{"formula": "Ni8B3C", "sg": "P422, no. 89", "xc": "BEEF-vdW", "remark": "doubtful: the cell and its end members may not have kept one structure", "formation energy referenced to the I4/mcm phases of Ni2B and Ni2C [meV per atom]": -0.494}
{"formula": "Ni8BC3", "sg": "P422, no. 89", "xc": "BEEF-vdW", "remark": "doubtful: the cell and its end members may not have kept one structure", "formation energy referenced to the I4/mcm phases of Ni2B and Ni2C [meV per atom]": 4.013}